Cu2SiS3 (space group Imm2, orthorhombic) by DFT-HSE06 → formation energy per atom -0.57 eV per atom
LuCuO2 (space group R-3m) by DFT-r2SCAN → density ρ 7.76 g/cc, E_hull (compound itself excluded from the hull) 31 meV/atom, E_coh per atom 6.05 eV per atom